In5Sb3Te3 [Pmm2] was studied in GAM, where its ΔEf equals -0.15 eV/atom.